First-principles data

Task: estimate the HISS result for a (110)-oriented As<sub>2</sub>BRb<sub>3</sub> surface (C2/c) (d<sub>slab</sub> = 6.5 Å).
Answer: ionization potential (IP) 3.05 eV

Q: What does r²SCAN give for a (100)-oriented Ni<sub>3</sub>W surface (I4/mmm) (d<sub>slab</sub> = 7.1 Å)?
A: The calculated band-gap energy is 0.00 eV.

Task: estimate the r²SCAN result for the F<sub>O</sub> defect in Ba<sub>2</sub>IrO<sub>6</sub>Zn (Fm-3m) (1 out of 18) (remark: not the ground state).
Answer: calculated HOMO-LUMO gap 0.000 eV

Q: What does HSE06 give for ordered LaCr<sub>2</sub>Si<sub>0.5</sub>Ge<sub>1.5</sub>C (I4mm)?
A: The calculated band-gap energy is 0.00 eV.

Q: What does HSE06+BSE give for BaZnO2 (Cmcm)?
A: The refractive index n at 589 nm with electron-hole interaction is 2.114.

Task: estimate the r²SCAN result for a (11-20)-oriented CHf<sub>2</sub> surface (R-3m) (d<sub>slab</sub> = 8.1 Å).
Answer: specific surface energy 2.92 J/m^2

Q: What does r²SCAN give for AlCa<sub>2</sub>LaN (Cmmm)?
A: The DOS within ~0.4 eV of E<sub>F</sub> is 0.743 states/eV per atom.

Q: What does r2SCAN+D3(BJ) give for the P<sub>Se</sub> defect (next to 3 Ti) in S<sub>2</sub>Se<sub>4</sub>Sn<sub>2</sub>Ti (P-3m1) (1 out of 16) (remark: doubtful)?
A: The energy of substitution is 1.79 eV.